DFT results

WNbCr2O8 [Cmmm, #65] by r2SCAN -> density 6.60 g/cm³, cohesive energy 6.17 eV/atom, states at Fermi level 0.17 per eV per atom
K8Pb [I4/mmm] by r2SCAN -> density 1.55 g/cm³, energy above competing phases 56 meV/atom, cohesive energy 1.09 eV/atom, states at Fermi level 0.42 per eV per atom
VCoTl2Cl6 [Pc, #7] by r2SCAN+U+rVV10 -> density 5.02 g/cm³, energy above competing phases 3 meV/atom
As4S7 [P-1] by r2SCAN+D4 -> density 2.87 g/cm³, energy above competing phases 165 meV/atom
ThCr2Si2-type Ni2BaAs2 by r2SCAN -> density 6.70 g/cm³
LaCs3Br6 [P2_1/c, #14] by r2SCAN+rVV10 -> density 3.83 g/cm³, energy above competing phases 46 meV/atom, cohesive energy 3.69 eV/atom
BaGeTeO6 [P312, #149] by PBE -> density 5.27 g/cm³, cohesive energy 4.74 eV/atom
SmSeO3F [P2_1/m, #11] by r2SCAN -> density 4.59 g/cm³, energy above competing phases 31 meV/atom
Ni2Sc3Ge3 [Cmcm, #63] by PBE -> density 5.84 g/cm³, energy above competing phases 6 meV/atom, cohesive energy 4.95 eV/atom, states at Fermi level 0.42 per eV per atom
Si2ON2 [I4/m], no spin by r2SCAN -> density 2.57 g/cm³, cohesive energy 6.13 eV/atom; vs experiment: Si2ON2 (sinoite, Cmc21): density = 2.84 g/cm³ (calculated from X-ray cell)
RhMnP [Pnma, #62] by r2SCAN -> density 7.82 g/cm³, energy above competing phases -54 meV/atom, cohesive energy 4.77 eV/atom, states at Fermi level 0.36 per eV per atom
Cs2SiF6 [Fm-3m] by r2SCAN -> density 3.86 g/cm³, energy above competing phases -89 meV/atom, cohesive energy 4.69 eV/atom
RhTe2 [Pa-3] by r2SCAN -> density 8.66 g/cm³, energy above competing phases 37 meV/atom, cohesive energy 3.76 eV/atom, states at Fermi level 0.66 per eV per atom; vs experiment: density = 8.89 g/cm³ (pyrite, polycrystal, X-ray density from lattice parameter)
LiGaSi2O6 [Cc] by r2SCAN -> density 2.12 g/cm³, energy above competing phases 68 meV/atom, cohesive energy 5.74 eV/atom
LiAlS2 (lithium aluminum disulfide) [I-42d, #122] by r2SCAN -> density 2.06 g/cm³, energy above competing phases -88 meV/atom, cohesive energy 4.24 eV/atom
PtGaAl [Pnma] by r2SCAN -> density 10.29 g/cm³, energy above competing phases 118 meV/atom, cohesive energy 4.73 eV/atom, states at Fermi level 0.31 per eV per atom